DFT results

According to HSE06+D3, monoclinic C4H9NO4Se (space group Pc) (external pressure of 2 GPa) has a volume of 8.9 A^3/atom.
At the rMS-RPBEl level, monoclinic Zn3Sn3Se4Te2 (space group C2/m) shows a D(E) averaged from about 0.4 eV below to about 0.4 eV above EF of 0.236 states/eV per atom.
According to MACE-MPA-0 (machine-learned potential), Nb3TaMo4 (space group P4/mmm) has a polycrystalline shear modulus in the Voigt-Reuss-Hill approximation of 73.72 GPa, a Young's modulus (Voigt–Reuss–Hill average) of 202.0 GPa, a c11 of 470.4 GPa, a c12 of 152.6 GPa, a c13 of 153.9 GPa and a c33 of 472.8 GPa.
According to MACE-MPA-0 (machine-learned potential), Ti3Mo13 (space group Amm2) has a polycrystalline shear modulus in the Voigt-Reuss-Hill approximation of 92.31 GPa, a Young's modulus (Voigt–Reuss–Hill average) of 248.4 GPa, a Poisson's ratio (Hill) of 0.346, an isotropic aggregate VP of 6.538 km s⁻¹, an aggregate shear-wave velocity VS of 3.176 km s⁻¹ and a Debye temperature from elastic constants of 423.6 K.